Simulation summary

monoclinic magnesium metasilicate (space group C2/m), (100) slab, slab thickness = 10.3 Å; PBEsol; ionization energy: 6.53 eV
CuPt-ordered InGaSb₂, (112̄0) slab, slab thickness = 11.4 Å; r2SCAN; surface energy: 0.46 J/m2